DFT results

Compound & Space group & System & Method & Result \\
\hline
WMo$_2$SSe$_5$ & No. 8 & 2D sheet, number of layers: 2 & rev-vdW-DF2 & computed lowest direct bandgap 1.323 eV \\
(100)-oriented BaHgAsF surface & No. 129 & 8.9 Å thick & PBEsol & ionization energy 3.49 eV \\